In experiments on IrS2 (Pnma), the cohesive energy is 4.77 eV per atom. r2SCAN gives IrS2 (Pnma) a binding energy per atom relative to free atoms of 4.84 eV atom⁻¹.

AFQMC gives alpha-CdSO4 (Pmn21) (on the r2SCAN structure) a binding energy per atom relative to free atoms of 4.05 eV atom⁻¹.

RPA gives Fe2P-type Pt2Ge (P-62m) (on the r2SCAN structure) a binding energy per atom relative to free atoms of 5.38 eV atom⁻¹.

r2SCAN predicts that Heusler Pd2ZrSn has a binding energy per atom relative to free atoms of 5.04 eV atom⁻¹.

r2SCAN predicts that CeRh3 (Pm-3m) has a binding energy per atom relative to free atoms of 5.72 eV atom⁻¹.

r2SCAN gives Na3VB6O13 (P212121) a binding energy per atom relative to free atoms of 6.11 eV atom⁻¹.

RPA predicts that MnPd (Pm-3m) (on the r2SCAN structure) has a binding energy per atom relative to free atoms of 3.60 eV atom⁻¹.

RPA predicts that D019 YAl3 (on the r2SCAN structure) has a binding energy per atom relative to free atoms of 3.97 eV atom⁻¹.

r2SCAN predicts that parawollastonite-type CdSiO3 has a binding energy per atom relative to free atoms of 5.19 eV atom⁻¹.

r2SCAN predicts that C40 TaSi2 has a binding energy per atom relative to free atoms of 6.20 eV atom⁻¹.

Measurements on GaP (F-43m) find a cohesive energy of 163 kcal/mol, or 3.53 eV per atom (four-coordinate structure). diffusion Monte Carlo gives GaP (on the r2SCAN structure) a binding energy per atom relative to free atoms of 3.66 eV atom⁻¹.

r2SCAN predicts that forsterite (Mg2SiO4) has a binding energy per atom relative to free atoms of 5.85 eV atom⁻¹.

r2SCAN+rVV10 gives half-Heusler TiCoSn a binding energy per atom relative to free atoms of 4.76 eV atom⁻¹.

r2SCAN gives chalcostibite CuSbS2 a binding energy per atom relative to free atoms of 3.41 eV atom⁻¹.

r2SCAN gives cubic Laves phase HfV2 a binding energy per atom relative to free atoms of 5.22 eV atom⁻¹.